DFT results

Crystal & Symmetry & Functional & IR intensity of the strongest mode (HSE06) [km/mol per formula unit] & Summed intensity of all IR-active modes per unit volume with the HSE06 hybrid functional [km/mol per Å³] & Fraction of the total IR intensity in the strongest line (HSE06) [%] & ω_max(Γ) in HSE06 without LO-TO splitting [cm^-1] \\
\hline
monoclinic ZrVO4 & P2/c & HSE & 1434 & 137.08 & 17 & 801 \\
orthorhombic CuZn2TeO6 & Ibca & HSE & 576 & 53.69 & 10 & 767 \\
BaCu2O3 & Cmmm & HSE & 1117 & 37.20 & 33 & 590 \\